Calculated properties

LaMgZnNbN4 in P3_1, trigonal / an independent-particle absorption spectrum (r2SCAN, shifted to HSE06's gap) / computed energy of the absorption threshold above the fundamental gap 0.51 eV / optical anisotropy Δn (589 nm) 0.005 / real part of the complex refractive index at 589 nm 2.64
NaAlTi7O16 in Pmm2, orthorhombic / B3LYP / mean atomic volume 13.8 Å³ per atom
ZnGa6SiAs8 in F-43m / r2SCAN / E_form -0.38 eV atom⁻¹
U8VMo2Tc in Imm2, orthorhombic / r2SCAN+rVV10 / net magnetic moment μ 0.00 μ_B/atom
Hg3V2O6 in P21/c / r2SCAN / mass density 7.11 g/cm^3 / formation energy with respect to competing phases 7 meV/atom / cohesive energy per atom 4.23 eV atom⁻¹
LiSiB3 in R-3m, rhombohedral / r2SCAN / absorption length at 30.4 nm (TDDFT) 123.2 nm / absorption length at 58.4 nm (TDDFT) 22.6 nm / TDDFT reflectance at 30.4 nm 0.33 % / TDDFT reflectance at 58.4 nm 9 %
TlBa2Sr2V3O12 in P2_1/m, monoclinic / HSE06 / computed lowest direct bandgap 4.40 eV / computed electronic band gap Eg with SOC included 4.32 eV
C17H50Br in P1, triclinic / r2SCAN+rVV10 / mass density 0.91 g/cm^3 / formation energy with respect to competing phases 43 meV/atom / cohesive energy per atom 3.86 eV atom⁻¹ / density of states at the Fermi level 0.02 per eV per atom
TiW6Re3 in R-3m / r2SCAN / hyperbolic bandwidth 0.00 eV / C* value in CIELAB colour space 2 / CIELAB L* 77 / a* (CIE 1976 L*a*b*) 2 / b* (yellowness/blueness) 0.0 / lowest plasma energy ħω_p over all polarisations 4.14 eV
ZrTaSiBO8 in I-4m2, tetragonal / DD-r2SCANH with spin-orbit coupling / computed bandgap energy 5.80 eV
K2NiZn6 in P321, trigonal / r2SCAN / E_form -0.07 eV atom⁻¹
TiTa in P4/nmm, tetragonal / r2SCAN / modulus of rigidity 43 GPa / modulus of elasticity in tension 116 GPa
Bi2Te3-type In2Te3 in R-3m / optB86b-vdW / net magnetic moment μ 0.00 μ_B/atom
Na3Nb3MoTe8 in P6_3/mmc, hexagonal / r2SCAN+rVV10 / mass density 6.24 g/cm^3 / formation energy with respect to competing phases 19 meV/atom / cohesive energy per atom 3.99 eV atom⁻¹
Na3TaO4 in C2/c / r2SCAN+rVV10 / net magnetic moment μ 0.00 μ_B/atom
Cs3AgZnGaSb3 in P-6, temperature: 800 / PET-MAD corrected by r2SCAN+rVV10, by classical dynamics at 300 K / linear CTE at 300 K (MD, DFT-corrected potential) 18.7 ×10⁻⁶ K⁻¹
LaSm3O4Te2 in P4mm, tetragonal / HSE06 / mean atomic volume 20.8 Å³ per atom
CsLiCu2Se3 in P4_2/mmc, tetragonal / r2SCAN / optical transmission window width above the lowest-energy plasmon 0.00 eV / hyperbolic bandwidth 0.00 eV / C* value in CIELAB colour space 26 / CIELAB L* 29 / a* (CIE 1976 L*a*b*) 18 / b* (yellowness/blueness) -19
Sc7TiN8 in Fm-3m / r2SCAN / net magnetic moment μ 0.00 μ_B/atom
YAu8Al4 in I4/mmm / r2SCAN / mass density 12.86 g/cm^3 / formation energy with respect to competing phases 18 meV/atom / cohesive energy per atom 4.01 eV atom⁻¹ / density of states at the Fermi level 0.36 per eV per atom
SrLaC4 in I4_1/amd, tetragonal / the RPA on formation and cohesion (on r2SCAN's orbitals) / ΔEf^RPA -0.23 eV atom⁻¹
KBa11Ru4H24O3F in P4/m / r2SCAN / E_form -1.02 eV atom⁻¹
TiWSi4 in F222, orthorhombic, spin-orbit: if heavy / the Boltzmann equation for a metal (r2SCAN, scaled by Ziman's formula, with PBEsol's spin-orbit correction) / r2SCAN Ziman electron-phonon resistivity at 77 K, SOC-corrected where applicable 2.61 μΩ cm
Si5C2N4 in Cm, monoclinic, temperature: 300, grain: 20 / Boltzmann equation in PET-MAD, on a structure that the potential relaxed and DFT didn't / orientationally averaged κph at T = 300 K from the BTE with MLIP force constants 201.66 W/(m·K) / MLIP-BTE lattice thermal conductivity κL in the best-conducting direction at 300 K 212.07 W/(m·K) / smallest principal value of the MLIP-based BTE lattice thermal conductivity tensor at 300 K 195.99 W/(m·K) / lattice thermal conductivity anisotropy ratio κ_max/κ_min at 300 K (BTE, machine-learned potential) 1.08 / Tr(κL)/3 of the isotope-pure crystal at 300 K from the phonon Boltzmann equation with an ML interatomic potential 211.22 W/(m·K) / avg. phonon linewidth/frequency (300 K, BTE, ML potential) 0.15 %